Calculated properties

Compound, Symmetry, Case, Theory, ΔE_RPA(top − best non-top site) for CO [eV]
DyRh₂Ge₂, I4/mmm, (001)-oriented surface, the study of adsorption in the RPA (on RPBE's orbitals and structures), 0.21
ZrCuSiP, P4/nmm, (001)-oriented surface, the study of adsorption in the RPA (on RPBE's orbitals and structures), -0.22
L12 LuAl₃, -, (111)-oriented surface, the study of adsorption in the RPA (on RPBE's orbitals and structures), -0.51
WNiP2, P63/mmc, (0001) surface, the study of adsorption in the RPA (on RPBE's orbitals and structures), -0.32